hybrid DFT (HSE06) predicts that monoclinic La2OS2 (space group P2_1/c, monoclinic) has a lattice thermal conductivity along the a axis at 300 K from the Boltzmann transport equation with HSE06 of 2.83 W m-1 K-1, a κL along b at 300 K (BTE, HSE06) of 3.54 W m-1 K-1, a lattice thermal conductivity along the c axis at 300 K (BTE, HSE06) of 3.25 W m-1 K-1, a κ-weighted median phonon MFP (HSE06, BTE, 300 K) of 40.5 nm, an isotopically pure mean κL at 300 K (HSE06, BTE) of 3.19 W m-1 K-1 and a proportion of heat-carrying phonon scattering due to 4-phonon interactions at 300 K (Peierls-Boltzmann equation, HSE06 hybrid functional) of 3.3 %.
Boltzmann equation in r2SCAN, with In's mass set to 45 gives tetragonal Ba3In2O6 (space group I4/mmm, tetragonal) (temperature: 300, grain: 20, mass of: In, mass: 45.0) a mean phonon thermal conductivity κph for 20 nm grains at 300 K from the Boltzmann transport equation with r2SCAN force constants and an altered mass for one atomic species of 1.94 W m-1 K-1.
DFT (r2SCAN) predicts that tetragonal Mn3O4 (space group I4_1/amd, tetragonal) has a bulk elastic modulus of 143 GPa. Experiment gives it a bulk modulus of 137.4 GPa.
DFT (r2SCAN) predicts that rhombohedral Zr2Te3 (space group R-3, rhombohedral) has a shear modulus of 36 GPa and an elastic modulus of 89 GPa.
r2SCAN+rVV10 gives tetragonal Ti2NbBi (space group P4/mmm, tetragonal) a mean interband contribution to Im ε between 800 and 2500 nm of 34.4, a ⟨σ_abs⟩/V over the 700–1350 nm band for a small sphere in H₂O of 4.0 μm² per μm³ and a ⟨σ_abs⟩/V over the 400–700 nm band for a small sphere in H₂O of 11.3 μm² per μm³.
AMSET without the carriers' screening of phonons (r2SCAN's bands fitted to HSE06's, with spin-orbit coupling) gives tetragonal Ga4GeSb2Te (space group I-42m, tetragonal) (temperature: 600, bands: hse06, carriers: electrons, doping: 19) a Fröhlich scattering rate for electrons in the pristine material at 600 K of 13.6 per ps and an n-type Seebeck coefficient S (10¹⁹ cm⁻³, 600 K, AMSET) of -240 μV K⁻¹.
phonons alone in PBEsol, with the spins held in order, at 300 K predicts that tetragonal FePt8 (space group I4/mmm, tetragonal) has a phonon-limited electron MFP at 300 K of 9.5 nm and a resistivity due to electron-phonon scattering at 300 K of 9.23 μΩ·cm.
Boltzmann equation in r2SCAN, with Ta's mass set to 92.9 predicts that hexagonal perovskite Ba5Ta4O15 (temperature: 300, mass of: Ta, mass: 92.9) has a wave-like tunneling fraction of the lattice thermal conductivity at 300 K from the Boltzmann transport equation in r2SCAN with the mass of one element altered of 14.76 %, a relative weight of four-phonon processes in the scattering of heat-conducting phonons at 300 K after changing the mass of one atomic species (r2SCAN Boltzmann transport) of 8.0 %, a mean free path Λ50 at which the normalized cumulative κ_lat reaches 0.5 (r²SCAN BTE, one element's mass modified, T = 300 K) of 27.8 nm, a r2SCAN phonon thermal conductivity in the a direction at 300 K from Boltzmann transport theory with one element's mass artificially altered of 3.41 W m-1 K-1, a b-direction κph at 300 K from the Peierls–Boltzmann equation at the r²SCAN level, with one element assigned a different atomic mass of 3.41 W m-1 K-1 and a r²SCAN Boltzmann transport lattice thermal conductivity κ_lat along c at 300 K with an artificial mass for one element of 2.32 W m-1 K-1.